{"compound": "Ti₅VNi₄", "space_group": "Pmma", "method": "DFT (r2SCAN)", "Ti 3d partial density of states at the Fermi level per eV per Ti atom": 1.03, "V 3d partial density of states at the Fermi level per eV per V atom": 0.72, "Ni 3d partial density of states at the Fermi level per eV per Ni atom": 0.48}
{"compound": "Ti6IrBi2", "space_group": "P-62m", "method": "DFT (r2SCAN)", "Ir-site Vzz [×10²¹ V/m²]": 36.8, "EFG asymmetry parameter η at the Ir site": 0.09, "Ir NQCC (absolute value) [MHz]": 725, "highest nuclear quadrupole resonance frequency of iridium [MHz]": 363}
{"compound": "Cu6GaSi", "space_group": "P-6m2", "method": "DFT (r2SCAN)", "energy of the lowest-lying plasmon [eV]": 16.07}
{"compound": "Ir₂PtB₂", "space_group": "I4/mmm", "system": "Mössbauer signal from 193Ir nuclei", "method": "DFT (r2SCAN)", "ΔEQ(Ir) [mm/s]": 0.52, "Ir-site Vzz [×10²¹ V/m²]": 3.35, "EFG asymmetry parameter η at the Ir site": 0.00}
{"compound": "Ti3Rh4Au", "space_group": "R-3m", "system": "197Au Mössbauer spectrum", "method": "DFT (r2SCAN)", "ΔEQ(Au) [mm/s]": 0.06, "Au-site Vzz [×10²¹ V/m²]": 0.59, "EFG asymmetry parameter η at the Au site": 0.00}
{"compound": "ilmenite-type TiSnO₃", "system": "niobium atom occupying a titanium lattice site", "method": "r²SCAN+rVV10 with HSE06 band edges", "E_ZPL (hole capture, initial charge 0) [eV]": 1.20, "crossing-point barrier for nonradiative multiphonon hole capture by the center in charge state 0 [eV]": 0.04}
{"compound": "Lu₂Au₂Sn", "space_group": "P4₂/mnm", "method": "DFT (r2SCAN)", "Au-site Vzz [×10²¹ V/m²]": 11.2, "EFG asymmetry parameter η at the Au site": 0.56, "Au NQCC (absolute value) [MHz]": 148, "highest nuclear quadrupole resonance frequency of gold [MHz]": 77.8}
{"compound": "Zn2Ti3O8", "space_group": "P4332", "system": "interstitial Ti", "method": "r²SCAN with HSE06 band edges", "remark": "further charges may be stable", "(+/2+) thermodynamic transition level below the conduction band edge [eV]": 0.18}
{"compound": "ZnIn₄P₄S", "space_group": "R3m", "method": "r²SCAN+rVV10 and r²SCAN", "effective mass of the hole polaron [m0]": 0.76}
{"compound": "a-TiO₁.₂₂N₀.₅₂ deposited on germanium", "method": "DFT (r2SCAN)", "remark": "a learned potential made the glass; this method failed its lab check", "dielectric film density [g/cm3]": 3.604, "electronic dielectric constant of the gate insulator": 6.176}
{"compound": "Ca₂BeGe₂O₇", "space_group": "P4̄2₁m", "method": "DFT (r2SCAN)", "single-axis rms displacement u_rms (O, 298 K) [Å]": 0.114}
{"compound": "Sr5Ni2Sb", "space_group": "I4/mcm", "method": "DFT (r2SCAN)", "Ni-site Vzz [×10²¹ V/m²]": 1.90, "EFG asymmetry parameter η at the Ni site": 0.33, "Ni NQCC (absolute value) [MHz]": 7.46, "highest nuclear quadrupole resonance frequency of nickel [MHz]": 3.80, "Sb-site Vzz [×10²¹ V/m²]": 4.78, "EFG asymmetry parameter η at the Sb site": 0.00}
{"compound": "Ca2Au6Al3", "space_group": "R-3c", "method": "DFT (r2SCAN)", "Au NQCC (absolute value) [MHz]": 256, "highest nuclear quadrupole resonance frequency of gold [MHz]": 136}
{"compound": "V₃Pd₂Pt₃", "space_group": "Immm", "method": "r²SCAN+SOC", "magnetocrystalline anisotropy constant [MJ/m³]": 2.55}
{"compound": "Co₂RhPt", "space_group": "I4/mmm", "method": "r²SCAN+SOC", "orbital magnetic moment of rhodium with spins along c [μB]": 0.032, "orbital magnetic moment of platinum with spins along c [μB]": 0.097, "orbital magnetic moment of cobalt with spins along the a axis [μB]": 0.078, "orbital magnetic moment of rhodium with spins along the a axis [μB]": 0.056, "orbital magnetic moment of platinum with spins along the a axis [μB]": 0.122}
{"compound": "GdNHBr", "space_group": "P63mc", "method": "r²SCAN+rVV10", "298 K rms displacement ⟨u_c²⟩^(1/2) of gadolinium atoms [Å]": 0.112, "rms vibrational amplitude of gadolinium in a direction perpendicular to c at 298 K [Å]": 0.074, "298 K rms displacement ⟨u_c²⟩^(1/2) of nitrogen atoms [Å]": 0.101, "rms vibrational amplitude of nitrogen in a direction perpendicular to c at 298 K [Å]": 0.088, "298 K rms displacement ⟨u_c²⟩^(1/2) of hydrogen atoms [Å]": 0.120, "rms vibrational amplitude of hydrogen in a direction perpendicular to c at 298 K [Å]": 0.198}